At the r2SCAN+rVV10 level, monoclinic Cl2 Cs2 I4 Ti1 in C2/m shows an electron m* (∥ b) of 1.1 m0, an electron mass 16° off the a-axis of 23 m0 and a conduction-band effective mass at 16° from the normal to the (001) plane of 47 m0. At the r2SCAN level, tetragonal Pt1 Ta2 V1 in P4₂/mmc shows a 400–700 nm absorption cross section per volume of a sphere in water in the small-particle limit of 11 μm²/μm³ and a 700–1350 nm absorption cross section per volume of a sphere in water in the small-particle limit of 3.2 μm²/μm³. According to r2SCAN, cubic perovskite RbPaO₃ has an average partial charge on rubidium by Bader partitioning of 0.84 e, an average partial charge on protactinium by Bader partitioning of 2.96 e and an average partial charge on oxygen by Bader partitioning of -1.27 e. According to r2SCAN, orthorhombic Mo15 V1 in Cmmm has a 3d-projected local density of states at the Fermi level per eV per vanadium atom of 0.61 and a 4d-projected local density of states at the Fermi level per eV per molybdenum atom of 0.42. At the r2SCAN+rVV10 level, monoclinic Cl7 Ga2 O1 Sb1 in P2₁/m shows a bulk elastic modulus of 11 GPa. According to r2SCAN+rVV10 shifted to the HSE06 gap, rhombohedral CsCmPo₂ in R3̄m has a zero-frequency electronic refractive index of 2.69, a high-frequency dielectric constant of 7.22, a real refractive index (589 nm) of 3.25, a long-wavelength birefringence of 0.204, a birefringence at 589 nm of 0.557 and a photon energy hν at the 1 per micron onset of direct absorption of 1.89 eV. At the r2SCAN level, rhombohedral Hf3 N8 Sc1 Zr3 in R3̄m shows a ρλ figure of merit along the worst transport axis of 17.2 ×10⁻¹⁶ Ω m². According to r2SCAN, YbTcIrSi2 in I-4m2 has a magnetic moment per atom of 0.00 μ_B/atom.